Computed values

| Compound | Symmetry | System | Method | Remark | Result |
|---|---|---|---|---|---|
| Ba5As2OSe | P4/mmm, no. 123 | keeping the Ba5Sb2OSe lattice | GGA-PBEsol | - | elastic modulus C33 52.33 GPa; elastic modulus C44 18.45 GPa; Hill-averaged Poisson ratio 0.226; longitudinal sound speed in the polycrystalline material 3.405 km/s; transverse wave speed cT in a polycrystalline solid 2.026 km/s; θD^el 202.6 K |
| AgI3 | R-3m, no. 166 | - | r²SCAN | - | mass per unit volume 5.103 g/cc; ⟨dNN⟩ 2.966 Å; unit cell dimension a 4.512 Å; cell length c 27.05 Å; mean first-shell distance at the I site 3.001 Å |
| Ir5Ni2Si2Ge2 | P3m1 | - | MACE-MPA-0 (machine-learned potential) | - | cell volume per atom 14.1 Å^3/atom |
| NiCo5Pd4 | P-6m2, no. 187 | - | GGA-PBEsol | - | computed band gap 0.00 eV |
| Ta2Ni3 | P4/nmm | - | r²SCAN | - | E_form -0.28 eV atom⁻¹ |
| Zn5Se4Te | R3m | - | SevenNet-0 (machine-learned potential) | - | elastic modulus C44 16.32 GPa; Hill-averaged Poisson ratio 0.342; longitudinal sound speed in the polycrystalline material 3.922 km/s; transverse wave speed cT in a polycrystalline solid 1.921 km/s; θD^el 220.5 K |
| SnCd4Te5 | R-3m, no. 166 | - | TPSS | doubtful: it includes the strain energy of another functional's geometry | E_form -0.30 eV atom⁻¹ |
| PtYPO | P4/nmm, no. 129 | - | GGA-PBEsol | - | cell volume per atom 15.7 Å^3/atom |
| GaCuMn2 | P4/mmm, no. 123 | - | GGA-PBEsol | - | magnetic moment 1.38 μ_B/atom |
| TlInCl6 | R-3, no. 148 | - | SevenNet-0 (machine-learned potential) | - | elastic modulus C44 15.91 GPa; Hill-averaged Poisson ratio 0.155; longitudinal sound speed in the polycrystalline material 2.730 km/s; transverse wave speed cT in a polycrystalline solid 1.745 km/s; θD^el 186.5 K |
| ordered NbW0.5Mo0.5Co4 | P3m1, no. 156 | - | BEEF-vdW | doubtful: a missing or small moment may come from starting with too little spin, or none | cell volume per atom 12.4 Å^3/atom |
| CuTa | Pm-3m, no. 221 | - | HSE | - | mean density of states in a window of roughly ±0.2 eV centred on EF 0.209 states/eV per atom |